V15CuC8 (Cm, #8) by r2SCAN meta-GGA → ΔE_f -0.45 eV per atom